Sr2Rh3ZnSn4 intermetallic in P-4m2, tetragonal by r2SCAN meta-GGA => average net Bader charge per Sr atom 1.41 e, average net Bader charge per Rh atom -1.03 e, average net Bader charge per Zn atom -0.06 e, average net Bader charge per Sn atom 0.08 e